First-principles data

formula, space group, system, method, remark, on-site force constant along the stiffest axis (all other atoms fixed) [eV/Å²], self-force constant along the middle principal axis with the rest of the lattice frozen [eV/Å²], on-site force constant along the softest direction (all other atoms fixed) [eV/Å²]
diamond cubic Si, Fd-3m, "S on Si's site next to interstitial H, charge +1, C3v symmetry, atom: the defect's S, with 3 Si as neighbours", r2SCAN meta-GGA, -, 8.87, 8.76, 5.26
4H-SiC, P63mc, "C on Si's site next to Mg on Si's site, 4H polytype, charge 0, C1 but nearly Cs symmetry, atom: the defect's C, with 3 C as neighbours", r2SCAN meta-GGA, the ground state's spin is unsure, 42.6, 28.1, 16.5